Calculated properties

compound	symmetry	functional	second-order elastic constant C44 [GPa]	Hill-averaged Poisson ratio	polycrystalline longitudinal sound velocity [km/s]	polycrystalline shear wave velocity [km/s]	Debye temperature Θ_D from the average sound velocity [K]
ilmenite nickel titanate	No. 148	CHGNet 0.3.0 (machine-learned potential)	55.67	0.332	6.687	3.352	513.1